First-principles data

Task: estimate the r²SCAN result for V3Si on BP(110).
Answer: specific interfacial energy 1.18 J/m^2

Q: What does HSE give for type-B NiSi₂ contact on Si(111), NiSi₂(111)∥Si(111), with Te dopant atoms on interfacial Si sites (areal density 1.95 × 10¹⁴ cm⁻²) (remark: an idealized interface; the same calculation in r2SCAN failed its lab check)?
A: The interface segregation energy E_seg with respect to bulk Si is -1.46 eV, the ΔE_seg (NiSi₂ bulk → interface) is -1.97 eV, the impurity energy in bulk NiSi₂ relative to bulk silicon is 0.51 eV and the Schottky barrier height change for electrons relative to the clean interface is -0.58 eV.

Task: estimate the r2SCAN+rVV10 with HSE06 band edges result for cubic RuGe(100) contacted by hexagonal NiSb(0001) (remark: this method failed a lab check: a barrier's change between two metals on one substrate).
Answer: φ_Bn 0.34 eV and φ_Bp 0.21 eV

Q: What does r²SCAN give for the LaPb₃–c-BN(001) interface?
A: The specific interfacial energy is 3.20 J/m^2.

Task: estimate the r2SCAN+rVV10 with HSE06 band edges result for orthorhombic CuSbS₂(100) contacted by tetragonal Nb₃Si₂(111) (remark: this method failed a lab check: a barrier's change between two metals on one substrate).
Answer: φ_Bn 1.02 eV and φ_Bp 0.62 eV

Q: What does r2SCAN with HSE06 band edges give for the ScPd₂Ga–InAlAs₂(110) interface (remark: this method failed its lab check)?
A: The φ_Bn is 0.25 eV and the φ_Bp is 1.11 eV.

Q: What does r²SCAN give for the YIn₃–Ga₂AsSb(001) interface?
A: The specific interfacial energy is 0.08 J/m^2.

Q: What does r²SCAN give for the MoSi₂–AlGaAs₂(001) interface?
A: The specific interfacial energy is 2.15 J/m^2.

Task: estimate the HSE06 + spin-orbit coupling result for the In₀.₈₁₂₅Al₀.₁₈₇₅As₀.₆₈₇₅Sb₀.₃₁₂₅/Al₀.₅Ga₀.₅As₀.₅Sb₀.₅ heterojunction (substrate: GaSb(001)).
Answer: conduction-band offset (Al₀.₅Ga₀.₅As₀.₅Sb₀.₅ minus In₀.₈₁₂₅Al₀.₁₈₇₅As₀.₆₈₇₅Sb₀.₃₁₂₅) 0.640 eV, valence-band offset (In₀.₈₁₂₅Al₀.₁₈₇₅As₀.₆₈₇₅Sb₀.₃₁₂₅ minus Al₀.₅Ga₀.₅As₀.₅Sb₀.₅) -0.038 eV, calculated band gap E_g of In₀.₈₁₂₅Al₀.₁₈₇₅As₀.₆₈₇₅Sb₀.₃₁₂₅ 0.424 eV and calculated band gap E_g of Al₀.₅Ga₀.₅As₀.₅Sb₀.₅ 1.026 eV

Task: estimate the r2SCAN+rVV10 result for tetragonal Ti₂N(110) on a zinc-blende ZnTe(110) substrate (remark: this method failed a lab check: work of separation).
Answer: interfacial work of separation 2.36 J/m^2

Q: What does HSE06 + spin-orbit coupling give for Al0.0625Ga0.9375As/In0.1875Al0.375Ga0.4375As on Al0.0625Ga0.9375As(001)?
A: The conduction-band offset (In₀.₁₈₇₅Al₀.₃₇₅Ga₀.₄₃₇₅As minus Al₀.₀₆₂₅Ga₀.₉₃₇₅As) is 0.121 eV, the valence-band offset (Al₀.₀₆₂₅Ga₀.₉₃₇₅As minus In₀.₁₈₇₅Al₀.₃₇₅Ga₀.₄₃₇₅As) is 0.101 eV, the calculated band gap E_g of Al₀.₀₆₂₅Ga₀.₉₃₇₅As is 1.377 eV and the calculated band gap E_g of In₀.₁₈₇₅Al₀.₃₇₅Ga₀.₄₃₇₅As is 1.600 eV.

Q: What does r2SCAN+rVV10 with HSE06 band edges give for the cubic GaP(110)/cuprite Cu₂O(110) heterointerface?
A: The valence-band offset (GaP minus Cu₂O) is -0.05 eV and the conduction-band offset (GaP minus Cu₂O) is 0.21 eV.